surface step TiI4* + SiI3* → TiI3* + SiI4* at the Si-terminated (021) surface of C49-phase TiSi2 (axes a < c < b) by r2SCAN+rVV10//rev-vdW-DF2 (remark: the same calculation in rev-vdW-DF2 missed its lab check; the surface itself rearranges; an adsorbate has partly split; close to its periodic image, so may depend on the cell's size; further bonds break past the saddle; the top lies below the separated reactants or products) -> barrier height from the separately adsorbed reactants 0.69 eV
(111) face of bare nickel, ordered monolayer of the sulfonic acid C8H18O3S (R-SO3H → RSO3* + ½ H2, R = octyl), packing density 4.81 molecules/nm², 1 per supercell by BEEF-vdW on rev-vdW-DF2 geometries (remark: this kind of calculation missed its lab check; such changes were mostly too negative) -> overlayer-induced change in work function ΔW -0.45 eV
vanadium nitride (VN) [P-6m2, No. 187], Rh_{V}, chemical-potential range limited by precipitation of the pure elements or by vacancies forming spontaneously, without other compounds as competing phases by r2SCAN meta-GGA (remark: not checked against measurements) -> defect formation energy of dissolved Rh, V-rich chemical potentials, bulk Rh reference 4.71 eV, defect formation energy of dissolved Rh, N-rich chemical potentials, bulk Rh reference 2.00 eV
near-interface V_Ga-H defect in an Al2SiO5/GaN(0001) stack, interface 1 (Al2SiO5 on Ga-polar GaN(0001)), 3.5 Å into the GaN by HSE06 hybrid DFT (remark: one site in one model; the defect moves or rebonds away from this site; includes a wider rearrangement of the stack; an unsure charge correction; not checked against measurements) -> H binding energy at fixed charge state q = +4 (free-atom reference, positive = bound) 3.82 eV, H binding energy at fixed charge state q = +3 (free-atom reference, positive = bound) 3.94 eV, H binding energy E_b (free-atom reference, E_F at the GaN VBM, positive = bound) 3.82 eV, E_b vs. free H atom (E_F = E_v + E_g/2 in GaN, > 0 if bound) 3.92 eV
Hf atom inserted into amorphous W39Si23N38, seeded in the largest open-volume sites and relaxed, site-averaged by r2SCAN meta-GGA (remark: this method missed its lab check; a learned potential made the glass; the glass settled further at some sites; other atoms move most in some hops; some hops don't start from their lowest state; an estimate, as the glass settled further at some sites; single hops understate the barrier to diffusion) -> solution energy at the transition state of the lowest-barrier hop (bulk Hf reference) -0.05 eV
Mo-on-Al substitution near the interface between an amorphous Al2O3 overlayer and a MoS2 monolayer, 2.0 Å into the amorphous Al2O3 from interface 1, at a site bonded to 4 O, Fermi level at the VBM of monolayer MoS2, against bcc Mo and fcc Al by HSE06+D3(BJ) (remark: one site in one model; includes a wider rearrangement of the stack; the defect moves or rebonds away from this site; not converged with the cell's size; an unsure charge correction; a hybrid's energy for a metal is a doubtful reference; not checked against measurements) -> ΔE_f, charge state +3 0.26 eV
gas-phase dissociative ionization e⁻ + La(NH2)(NMe2)2 → La(NH2)(NMe2) + NMe2⁺ (rearranged) + 2 e⁻ by B2GP-PLYP-D3(BJ)//ωB97X-D3(BJ) (remark: not checked against measurements) -> reaction threshold energy from thermochemistry at 0 K 9.23 eV
gaseous GeCl3(NC4H8), name: trichloro(pyrrolidino)germane by G0W0@ωB97X-D3(BJ)//ωB97X-D3(BJ) -> binding energy of occupied level 1, counted from the highest, with levels of like energy grouped 9.4 eV, binding energy of occupied level 2, counted from the highest, with levels of like energy grouped 11.8 eV, binding energy of occupied level 3, counted from the highest, with levels of like energy grouped 12.0 eV, binding energy of occupied level 4, counted from the highest, with levels of like energy grouped 12.0 eV, binding energy of occupied level 5, counted from the highest, with levels of like energy grouped 12.1 eV, binding energy of occupied level 6, counted from the highest, with levels of like energy grouped 12.4 eV
Ta(CH3)3(NH2)Cl2* dissociation into Ta(CH3)3Cl2* + NH2* on the nitrogen-terminated (10-11) surface of ε-TaN by rev-vdW-DF2 (remark: the barrier may be too low, as DFT didn't follow the whole path) -> transition-state Ta–N bond length for the bond being broken 3.03 angstrom, absolute value of the transition-state imaginary frequency, frozen slab 25 1/cm, Q_ads^TS (Bader, net) -0.99 e, ZPE(TS) − ZPE(reactant state) -0.03 eV
equiatomic iron-cobalt (CoFe) [Pm-3m, No. 221], under [100] uniaxial tensile stress by GGA-PBEsol -> shortest Co–Co bond length at peak stress among bonds present in the unstrained crystal 2.68 angstrom, longest Co–Co bond length at peak stress (bonds as defined in the unstrained crystal) 3.12 angstrom, shortest Fe–Fe bond length at peak stress among bonds present in the unstrained crystal 2.68 angstrom, longest Fe–Fe bond length at peak stress (bonds as defined in the unstrained crystal) 3.12 angstrom, shortest interatomic distance d(Co–Fe) at the highest stress for pairs that were neighbours before straining 2.45 angstrom, maximum Co–Fe bond length at peak stress (bonds as defined in the unstrained crystal) 2.45 angstrom
alpha-quartz silica, Zr_{Si}-S_{O} complex, net charge +2 e by r2SCAN meta-GGA -> Bader partial charge q on one silicon atom lying 4.9 Å from the defect center 3.21 e, Bader partial charge q on one silicon atom lying 5.2 Å from the defect center 3.23 e
bare NiSi(010), in the setting Pnma, whose b is the shortest axis, Cl atom (in Cl3Nb; bonded to Nb, and to Ni of the surface) of reacted NbCl5 (split into Cl3Nb (on Ni and Si), Cl (on Si) and Cl (on Ni and Si)), coverage 0.89 per nm² by r2SCAN ΔSCF on r2SCAN+rVV10 geometries (remark: its lab check passed, but had no case like this; the thin slab distorts; the surface is metastable, as it has a lower form; other products may be lower) -> Cl 2p3/2 BE (vs. E_F, one-point calibration to experiment) 198.24 eV
the gas-phase protolysis Sc(N(CH3)2)3 + HCOOH → Sc(N(CH3)2)2(HCOO) + HN(CH3)2 by collision theory for hard spheres 5 Å across (remark: not checked against measurements; no saddle was found, and the real rate may be far lower) -> log10 of an upper limit on the rate constant (cm³ molecule⁻¹ s⁻¹) at 100 °C in the high-pressure limit -9.4, log10 of an upper limit on the rate constant (cm³ molecule⁻¹ s⁻¹) at 200 °C in the high-pressure limit -9.4, log10 of an upper limit on the rate constant (cm³ molecule⁻¹ s⁻¹) at 300 °C in the high-pressure limit -9.3, log10 of an upper limit on the rate constant (cm³ molecule⁻¹ s⁻¹) at 400 °C in the high-pressure limit -9.3
niobium diboride (NbB2) [P6/mmm, No. 191], Ir_{B} by optB86b-vdW on r2SCAN geometries (remark: not checked against measurements) -> dissolution energy of Ir with elemental bulk Ir and B as reference states 2.29 eV
initial intermediate in aqueous-phase Zr–O bond breaking by HF2⁻ in the Zr(OH)3–OZr(OH)3 cluster model of ZrO2, no further explicit waters, etchant at 1 mol/L, a path on which the metal first binds the new group; at this point: with the bond whole and a new group other than water on the metal by ωB97M-V/SMD//B3LYP-D4 -> WBI of the Zr–O bond to the leaving group 0.88, intrinsic atomic orbital partial charge on the central zirconium atom 1.80 e, charge of the departing O atom in the intrinsic atomic orbital basis -0.85 e, Zr-F Wiberg bond order (new bond) 0.67
the reaction Mo(CH2CHCH2)Cp(CO)2* + O* → MoCp(CO)2* + CH2CH(CH2)O* on Mo(110) precovered with 9.1 O per nm², 1.75 nm² cell by harmonic transition-state theory on r2SCAN+rVV10//rev-vdW-DF2 (remark: the same calculation in rev-vdW-DF2 missed its lab check on clean surfaces' barriers; the barrier may be too high, as the path starts above the reactants' lowest state; the layer rearranges into a higher form than its reference, and a lower one may exist; the barrier may be too low, as DFT didn't follow the whole path; DFT didn't follow the whole path; may be too fast, as any rise to the separated fragments isn't counted) -> log10(k_f/s⁻¹) at 200 °C, per site at unit coverages -11.2, log10(k_f/s⁻¹) at 300 °C, per site at unit coverages -7.1, log10(k_f/s⁻¹) at 400 °C, per site at unit coverages -4.2
ZB gallium arsenide, Fe_{i}, charge +1, spin 3/2, about C3v symmetry, nucleus: Fe with 4 Ga at 2.56 to 2.62 Å and 6 As at 2.78 to 2.89 Å, part of the defect and with the most spin by DD-PBE0 on HSE06 geometries -> net unpaired spin inside the atomic Voronoi polyhedron 2.793 electrons
amorphous 1:4:1 indium-gallium-zinc oxide, O atom (bonded to 1 In, 1 Ga and 1 Zn; 3.22 Å from the defect) at an O vacancy holding one H (charge +1; as H on metal; the missing O was bonded to 1 In, 1 Ga and 1 Zn; nearest metals Ga at 1.9 Å, In at 2.1 Å, Zn at 2.2 Å, Ga at 3.5 Å and Zn at 3.6 Å) by HSE06 on r2SCAN geometries (remark: such values missed their lab check; a learned potential made the glass) -> ¹⁷O NMR quadrupolar coupling parameter C_Q 5.30 MHz
gas-phase reaction Sc(iPr)3 → Sc(iPr)2 + iPr by a collision-limit estimate on r2SCAN-D4//PBE0-D3(BJ) (remark: not checked against measurements) -> log10 of the upper limit to the high-pressure-limit rate constant (s⁻¹) at 300 °C -2.5, log10 of the upper limit to the high-pressure-limit rate constant (s⁻¹) at 400 °C 0.7
gaseous Co(C2H5)Cl2I by PW6B95-D3(BJ)//ωB97X-D3(BJ) (remark: spin-contaminated; a ground state's spin is unsure) -> energy of the quartet relative to the doublet -12.0 kJ/mol
amorphous La2Si2O7, reaction Si-O + H2 → Si-H + H-O of one molecule with one Si-O bond, at one 1.63 Å bond picked for a low transition state, with the attacked Si bonded to 4 O, and the leaving O to 1 Si and 2 La at angles of 99° and 124° to the bond by PBE0-D3(BJ) on r2SCAN+rVV10 geometries (remark: not checked against measurements; a learned potential made the glass; other bonds change too; the search is unsure in glasses with a metal; includes a lasting rearrangement of the glass) -> initial-state energy (molecule next to the bond) referenced to the free gas and the bare glass 0.89 eV
InGaAs2, PKA on the As sublattice, CuAu-ordered zinc blende, PKA bonded to 2 Ga and 2 In, 144-atom supercell, 0 K, recoil along [1 -0.47 -0.69], 56° from the nearest bond direction, impact parameter 1.2 Å to the In atom 4.8 Å ahead, single trajectory at E_PKA = 13.1 eV by r2SCAN molecular dynamics -> displacement of the primary knock-on atom from its lattice site at 61.86 fs 2.93 angstrom, displacement of the primary knock-on atom from its lattice site at 89.78 fs 3.66 angstrom, displacement of the primary knock-on atom from its lattice site at 136.16 fs 4.48 angstrom, displacement of the primary knock-on atom from its lattice site at 203.66 fs 5.19 angstrom, displacement of the primary knock-on atom from its lattice site at 300.84 fs 5.89 angstrom, displacement of the primary knock-on atom from its lattice site at 450.84 fs 5.61 angstrom
the reaction H2* + Br* → HBr* + H* on Mo/Si-terminated tetragonal MoSi2(110) by rev-vdW-DF2 (remark: this method missed its lab check; the top lies below the separated reactants or products) -> barrier height from the separately adsorbed reactants 1.38 eV
Zn4SeS3 [P-43m, No. 215], Bi_{Zn}, ordered alloy by HSE06 hybrid DFT -> nearest-neighbor Bi-S distance (charge state +1) 2.67 angstrom, displacement of Bi from the lattice site in charge state +1 0.13 angstrom, nearest-neighbor Bi-S distance (charge state 0) 2.66 angstrom, displacement of Bi from the lattice site in charge state 0 0.63 angstrom, nearest-neighbor Bi-S distance (charge state -1) 2.69 angstrom, displacement of Bi from the lattice site in charge state -1 0.74 angstrom
gaseous SiCl(OMe)2, name: chlorodimethoxosilicon by G0W0@ωB97X-D3(BJ)//ωB97X-D3(BJ) (remark: not checked against measurements) -> binding energy of occupied level 19, counted from the highest, with levels of like energy grouped 31.5 eV, binding energy of occupied level 20, counted from the highest, with levels of like energy grouped 32.0 eV
the reaction SiF2I* → SiFI* + F* on Si-terminated Mo5Si3(110) by rev-vdW-DF2 (remark: not checked against measurements) -> Δ_rE for separately adsorbed species 0.06 eV
bixbyite In2O3 [Ia-3], As on O's site, charge +3, As relaxed off the site, like an interstitial beside a vacancy, no free-carrier scattering, 1e20 defects/cm³ by r2SCAN + T-matrix and Boltzmann transport (remark: this method missed its lab check on dopants that give free carriers) -> κ_lat at room temperature with the defects modeled as pure mass disorder 13.1 W m-1 K-1
normal Si-O bond in the near-interface region of the Si4O5N2/Si(001) stack, 1.4 Å into the amorphous Si4O5N2 from interface 1, total charge 0, reaction: among the atoms of Si-O + H2O, a step that breaks O-H and forms Si-O and O-H by HISS (remark: one path at one site in one model; a more direct path may be much lower; an end point may not be fully relaxed; not checked against measurements) -> E_TS relative to neutral site + H2O(g) 1.82 eV
amorphous 2:1:3 indium-gallium-zinc oxide, O atom (bonded to 4 In; 2.66 Å from the defect) at an O vacancy holding one H (charge -1; as H on metal; the missing O was bonded to 1 In, 1 Ga and 1 Zn; nearest metals Zn at 1.7 Å, Ga at 1.7 Å, In at 2.3 Å, In at 2.8 Å and Zn at 3.2 Å) by HSE06 on r2SCAN geometries (remark: such values missed their lab check; a learned potential made the glass; it may ionize in a larger cell; metals trap two of the electrons, and in HSE06 such forms are almost never as stable as charge +1) -> ¹⁷O NMR quadrupolar coupling parameter C_Q -2.65 MHz
one Ne atom on free-standing graphene with a four-atom hole (one C and its three neighbours) by r2SCAN+rVV10 (remark: r2SCAN+rVV10 missed its lab check on the few such cases measured) -> permeation transition-state energy relative to the gas phase 1.39 eV, physisorption energy (negative if bound) -0.069 eV, permeation barrier height E(TS) − E(physisorbed) 1.46 eV
rearranged form of amorphous Si3N4 with F and NH, one impact of a neutral 5 eV H atom, incident along the normal, aimed at a point 0.1 Å from the highest Si atom, on a line that passes 0.69 Å from F 0.6 Å above the top and 0.10 Å from Si 0.8 Å below the top, slab at 0 K, at the moment of the greatest force on the projectile by r2SCAN molecular dynamics (remark: the total energy wasn't well conserved; one trajectory, not a mean; a learned potential made the glass) -> E_k(projectile) 0.51 eV
amorphous Ga-Zn-O with Ga:Zn = 2:1, O atom (bonded to 3 Ga; 3.39 Å from the defect) at interstitial H (charge -1; as H on metal; nearest metals Ga at 1.5 Å, Ga at 2.6 Å, Ga at 2.8 Å, Ga at 3.1 Å and Zn at 3.1 Å) by r2SCAN meta-GGA (remark: such values missed their lab check; a learned potential made the glass; usually not the lowest form at this charge; includes a lasting rearrangement of the glass) -> ¹⁷O NMR quadrupolar coupling parameter C_Q 4.98 MHz, η (EFG) 0.37